Computed values

solid Zr(C13H21)(Me)3 (C13H21 has SMILES CC(C)(C)c1cc[c-](C(C)(C)C)c1), molecular crystal, space group P21/c, 4 formula units per primitive cell, hypothetical packing copied from the Hf analogue by rev-vdW-DF2 => ρ_calc 1.256 g/cm^3, unique-axis lattice constant 9.356 angstrom
wurtzite GaN co-doped with Zn (16.7% of cation sites) and Si (16.7% of cation sites), (0001) film at -2% biaxial strain, one quasi-random Ga32Zn8Si8N48 cell by r2SCAN+rVV10 => crystal density 5.915 g/cm^3, effective polar phonon frequency perpendicular to the c axis 584 cm-1, effective polar phonon frequency along c 556 cm-1
solid C6H16F4N2Si (SMILES C[N+]1(C)CC[N+](C)(C)[Si-2]1(F)(F)(F)F), molecular crystal, space group P21, 2 formula units per primitive cell by rev-vdW-DF2 => ρ_calc 1.552 g/cm^3, unique-axis lattice constant 10.634 angstrom, wavenumber of the lowest-lying optical phonon at the Brillouin zone center 37 cm-1
P21/c monoclinic ZrO2 with 6.25% Gd and 6.25% Sc cation-site substitution and 3.12% compensating O-site vacancies, stress-free, one quasi-random Zr28Gd2Sc2O62 cell by r2SCAN+rVV10 => crystal density 5.787 g/cm^3, effective phonon frequency of the polar modes 340 cm-1
NiSi (space group Pnma, #62), random substitution of silicon by carbon, 12.0 per 100 lattice sites, or 24% of the Si sites by DFT-PBEsol (remark: many defects may have changed form on relaxing; not fully relaxed) => crystal density 6.23 g/cm^3, volume change relative to the perfect crystal with the same number of lattice sites (uncertainty at least 0.5 percentage points) -6.6 %
tetragonal (P42/nmc) ZrO2 with Yb on 18.8% of the cation sites and compensating vacancies on 4.69% of the O sites, stress-free, one quasi-random Zr26Yb6O61 cell by r2SCAN+rVV10 (remark: nearer to cubic than to tetragonal) => crystal density 6.746 g/cm^3, effective phonon frequency of the polar modes 248 cm-1
tetragonal (P42/nmc) HfO2 with Si on 6.25% of the cation sites and uncompensated vacancies on 3.12% of the O sites, stress-free, one quasi-random Hf30Si2O62 cell by r2SCAN+rVV10 (remark: the tetragonal cell is distorted, and is tetragonal only on average) => crystal density 10.174 g/cm^3
P42/nmc tetragonal Hf0.5Zr0.5O2, Sr on 3.12% of cation sites, compensating O vacancies on 1.56% of O sites, clamped to the polar phase's (111) plane at -1% biaxial strain, in its own lowest orientation, one quasi-random Zr16Hf15SrO63 cell by r2SCAN+rVV10 (remark: the tetragonal cell is distorted, and is tetragonal only on average) => crystal density 8.084 g/cm^3, effective phonon frequency of the polar modes 248 cm-1
solid Rh(C11H18P)(CO) (C11H18P has SMILES CCP(CC)CCc1cc[cH-]c1), molecular crystal, space group Pna21, 4 formula units per primitive cell by rev-vdW-DF2 => ρ_calc 1.670 g/cm^3, minimum cell length 9.886 angstrom, lattice constant along the cell axis of intermediate length 10.988 angstrom, largest of the lattice parameters a, b and c 11.432 angstrom
monoclinic P21/c ZrO2 co-doped with Ca (3.12%) and Mo (3.12%) on the cation sublattice, stress-free, one quasi-random Zr30CaMoO64 cell by r2SCAN+rVV10 => crystal density 5.777 g/cm^3, effective phonon frequency of the polar modes 342 cm-1
solid Zr(C5Me5)(iPr-famd)Cl2, molecular crystal, space group P212121, 4 formula units per primitive cell, an ordered model of a disordered crystal by rev-vdW-DF2 => ρ_calc 1.415 g/cm^3, minimum cell length 9.313 angstrom, lattice constant along the cell axis of intermediate length 14.184 angstrom, largest of the lattice parameters a, b and c 15.092 angstrom
HfAl (space group Cmcm), antisite disorder, long-range order parameter 0.75, where 1 is ordered and 0 random by DFT-PBEsol (remark: a cell changed shape, which a film might not allow) => crystal density 9.15 g/cm^3, volume change relative to the perfect crystal with the same number of lattice sites (uncertainty at least 0.5 percentage points) 0.9 %
tetragonal P42/nmc Hf0.5Zr0.5O2 with Ce substituting 18.8% of the cations, stress-free, one quasi-random Hf13Zr13Ce6O64 cell by r2SCAN+rVV10 (remark: the tetragonal cell is distorted, and is tetragonal only on average) => crystal density 8.022 g/cm^3, effective phonon frequency of the polar modes 248 cm-1
o-Hf0.5Zr0.5O2 (Pca2₁, polar), (111) film at -2% biaxial strain, one quasi-random Hf16Zr16O64 cell by r2SCAN+rVV10 => crystal density 8.469 g/cm^3, effective phonon frequency of the polar modes 324 cm-1
amorphous Al5W, melt-quenched by DFT-PBEsol (remark: a learned potential made the glass) => volumetric mass density 5.41 g/cm^3, volume change from the P6322 crystal with as many atoms (uncertain by 0.5 points or more) 7.8 %
wurtzite GaN with Mg on 8.33% of the cation sites and O on 8.33% of the anion sites, stress-free, one quasi-random Ga44Mg4N44O4 cell by r2SCAN+rVV10 => crystal density 5.836 g/cm^3, effective polar phonon frequency perpendicular to the c axis 544 cm-1, effective polar phonon frequency along c 511 cm-1
RuAl (space group Pm-3m), randomly placed interstitial N atoms, 6.1 per 100 lattice sites by DFT-PBEsol => crystal density 7.91 g/cm^3, volume change relative to the perfect crystal with the same number of lattice sites (uncertainty at least 0.5 percentage points) 3.3 %
Co (space group P63/mmc, #194), random distribution of interstitial nitrogen, 6.2 per 100 lattice sites, begun with parallel moments by DFT-PBEsol => crystal density 9.26 g/cm^3, volume change relative to the perfect crystal with the same number of lattice sites (uncertainty at least 0.5 percentage points) 3.8 %
monoclinic P21/c HfO2 co-doped with Al (6.25%) and Ta (6.25%) on the cation sublattice, clamped to the polar phase's (001) plane at 0% biaxial strain, in its own lowest orientation, one quasi-random Hf28Al2Ta2O64 cell by r2SCAN+rVV10 => crystal density 9.931 g/cm^3, effective phonon frequency of the polar modes 340 cm-1
NiAl (space group Pm-3m, #221), random distribution of interstitial carbon, 2.8 per 100 lattice sites, begun on the site that a DFT search chose by DFT-PBEsol (remark: the interstitials may not be on their most stable site; many interstitials left their starting site) => crystal density 5.97 g/cm^3, volume change relative to the perfect crystal with the same number of lattice sites (uncertainty at least 0.5 percentage points) 2.8 %
o-ZrO2 (Pca2₁, polar), (101) film at +1% biaxial strain by r2SCAN+rVV10 => crystal density 5.969 g/cm^3, effective phonon frequency of the polar modes 297 cm-1
monoclinic (P21/c) HfO2 with Si on 6.25% of the cation sites, clamped to the polar phase's (001) plane at 0% biaxial strain, in its own lowest orientation, one quasi-random Hf30Si2O64 cell by r2SCAN+rVV10 => crystal density 9.982 g/cm^3, effective phonon frequency of the polar modes 352 cm-1
Ta (space group Im-3m), randomly placed Si atoms on Ta sites, 12.0 per 100 lattice sites by DFT-PBEsol => crystal density 15.8 g/cm^3, volume change relative to the perfect crystal with the same number of lattice sites (uncertainty at least 0.5 percentage points) -2.8 %
m-phase HfO2 (space group P21/c) with 12.5% Si on the cation sublattice in a clustered, adjacent-site configuration, stress-free, Hf28Si4O64 cell by r2SCAN+rVV10 (remark: the monoclinic phase is strongly distorted) => crystal density 9.547 g/cm^3, effective phonon frequency of the polar modes 293 cm-1